Simulation summary

NiLaSi (space group No. 109), (110) surface, 5.8 Å thick film by GGA-PBEsol → WF 3.3 eV
tantalum nitride, slab model of the (11-20) surface, thickness of about 7 Å, with substitution of the outermost Ta by Nb by GGA-PBEsol → WF 4.1 eV